Calculated properties

In experiments on Ag5CsTe3 (P42/mnm), a = 14.67, c = 4.6 Å. Ag5CsTe3 (space group P42/mnm) was studied in vdW-DF3-opt2, where its cell length a equals 14.594 angstrom and its length of lattice vector c equals 4.548 angstrom.